First-principles data

interstitial C at the asymmetric 52.2° grain boundary (3 -4 0)/(2 -11 10) (Σ75) in fcc Ir, site ranked 1 of 160 from the most stable by a learned potential, 0.9 solute atoms per nm² by DFT-PBEsol (remark: not checked against measurements) -> energy of segregation from the most favorable bulk Ir site (negative for exothermic segregation) -1.72 eV